First-principles data

cubic Laves phase LaAl₂ [Fd3̄m] | r2SCAN with spin–orbit coupling + Boltzmann transport (remark: the same calculation in r2SCAN missed its lab check) | electron-phonon resistivity ρe-ph at T = 295 K: 52.1 μΩ cm | electron-phonon resistivity ρe-ph at T = 373 K: 66.8 μΩ cm